First-principles data

HISS gives a Ga vacancy near the interface of Al2O3 on GaN(0001) (6.1 Å into the GaN from interface 1, the Ga face, (0001), of GaN against Al2O3, at a site bonded to 4 N) (remark: one site in one model; the same calculation in HSE06 missed its lab check) a transition level above valence band of GaN (0/-1) of 1.79 eV and a transition level above valence band of GaN (-1/-2) of 2.27 eV. DFT (r2SCAN) gives As incorporated on the N sublattice complexed with a Ga self-interstitial (As_N–Ga_i) in wurtzite GaN (charge +1, atom: N with 4 Ga at 1.97 Å, 2.8 Å from the defect) a Bader charge of N (ground state) of -1.62 e and a change in the Bader charge of N (from the perfect crystal) of -0.01 e. optB88-vdW//rev-vdW-DF2 predicts that the elementary step Ta(NH2)I4* → Ta(NH2)I3* + I* on the N-terminated (10-11) surface of ε-phase TaN (remark: this method puts whole depositions too far uphill) has a reaction energy (each species adsorbed separately) of -1.27 eV. RPBE//rev-vdW-DF2 gives cyclo[CCH2CH2CHCHCH2CH2CH] adsorbed on Ir(111) precovered with 5.0 O per nm² (1.61 nm² cell) (remark: the same calculation in rev-vdW-DF2 missed its lab check on clean surfaces; the clean surface's cell may differ in width) a change in adsorption energy from the clean surface (positive if weaker) of 0.43 eV. PBEsol ΔSCF on HSE06 geometries gives an N atom (bonded to 4 Ga at 1.89 to 2.17 Å; 1.9 Å from the defect's centre; 1.2 Å into the GaN from the interface at the Ga face (0001) of GaN) at a Ga dangling bond (backed by three N) (charge +1; 1.1 Å into the GaN from the interface at the Ga face (0001) of GaN) in a stack of GaN/SiO2 heterostructure formed on the polar surfaces of GaN (remark: atoms' shifts narrowly missed their lab check; one small model of the interface) a core-level N 1s binding-energy shift (relative to the same atom without the defect) of 0.86 eV, an initial-state part of the N 1s shift (relative to the same atom without the defect) of 0.96 eV and a final-state (screening) part of the N 1s shift (relative to the same atom without the defect) of -0.10 eV. DFT (PBEsol) predicts that the band of the symmetric C-H stretch of CH3 bonded to C (mixed with the symmetric C-H stretch of CH2 bonded to two C; one mode per cell) at the reacting site after the step N-H* + Si(nPr)Cl3 → N-Si(nPr)Cl2* + HCl on β-Si3N4(0001) with 6.0 NH2 and 6.0 NH per nm² (1.5 nm² cell) (remark: such values missed their lab check in r2SCAN+rVV10; the product may have lower forms) has a harmonic wavenumber of 2944 cm-1. HISS predicts that a H interstitial defect (H_i) in 4H-SiC (net spin 0 μB at charge +1 and 1 μB at charge 0) (remark: one charge is never the lowest (negative U); one vibration describes it poorly; such values missed their lab check) has a Huang Rhys factor (charge +1, from the geometry of charge 0) of 20, an effective phonon energy (charge +1, along the +1/0 configuration coordinate) of 150 meV and an effective phonon energy (charge 0, along the +1/0 configuration coordinate) of 78 meV. r²SCAN+rVV10//rev-vdW-DF2 predicts that the reaction RhCl(PF3)2* + AlI2* → Rh(PF3)2* + AlClI2* on Al/Rh-terminated RhAl(110) (remark: the same calculation in rev-vdW-DF2 missed its lab check; a pose with a barely broken bond is lower; only an estimate, as no saddle converged; the top lies below the separated reactants or products) has an activation barrier from the separately adsorbed reactants of -0.38 eV. PBE0-D3(BJ) gives the gas-phase reaction SbHMe2 → SbMe2 + H a Sb-H distance to the leaving ligand in the reactant of 1.716 Å, a total Wiberg-Mayer bond order to the leaving ligand of 0.96, a relaxed force constant of the bond that breaks of 219 N/m, a Bader charge on the leaving ligand in the reactant of -0.35 e and an electronic dissociation energy to unrelaxed fragments of 285 kJ/mol. r²SCAN+rVV10 gives a shorted capacitor of tetragonal (P4mm) BaTiO3 (001) between TiC(001) electrodes (16 cation planes thick, ending in TiO2 below and BaO above, rock-salt TiC strained to fit the film, abrupt single-domain model, polarized toward the top interface, at the interface that the polarization points away from) (remark: not checked against measurements; the electrode is strained by up to 8.2%) an areal density of contacts from the film's Ti to the electrode's Ti of 25.4 per nm², a shortest length of contacts from the film's Ti to the electrode's Ti of 2.97 Å and a mean length of contacts from the film's Ti to the electrode's Ti of 2.98 Å. DFT (r2SCAN) predicts that InAs (F-43m) with 6.25% of the As atoms replaced by Si (1.1×10²¹ cm⁻³) (periodic array of neutral dopants, at the undoped r2SCAN+rVV10 lattice) (remark: the same calculation in HSE06 missed its lab check) has a change from spin-orbit coupling in the optical effective mass (undoped host with as many holes in rigid bands) of 20 %. one-shot HSE06 on r²SCAN+rVV10 orbitals and geometries gives a freestanding HfO2 membrane with (011) faces and 12 cation layers, derived from the centrosymmetric Pbcn polymorph (indexed on a 4.9 × 5.7 × 5.2 Å cell, bare) (remark: not checked against measurements) a surface energy (mean of both faces) of 1.70 J/m², an energy relative to the bulk monoclinic (P21/c) phase of 400.9 meV per cation and an energy of the crystal that it was cut from relative to the bulk monoclinic (P21/c) phase of 65.4 meV per cation.